barium monoferrite (P63) was studied in r²SCAN, where its magnetization M equals 0.00 Bohr magnetons per atom.

BeCaO2 (P212121) (temperature: 300) was studied in r²SCAN, where its maximum directional lattice thermal conductivity at 300 K from the Boltzmann transport equation with r2SCAN equals 5.37 W m-1 K-1, its isotropic average of the lattice thermal conductivity tensor at 300 K without isotopic disorder (phonon Boltzmann equation, r2SCAN meta-GGA) equals 5.04 W m-1 K-1, its Γ_4ph/Γ_total of heat-carrying phonons at 300 K (r2SCAN, BTE) equals 3.7 %, its phonon mean free path at 50% cumulative lattice thermal conductivity at 300 K (BTE, r2SCAN) equals 22.0 nm, its phononic thermal conductivity κph parallel to the crystallographic a axis at 300 K from the BTE at the r2SCAN level equals 4.84 W m-1 K-1 and its phonon thermal conductivity along b at 300 K from r²SCAN Boltzmann transport calculations equals 5.37 W m-1 K-1.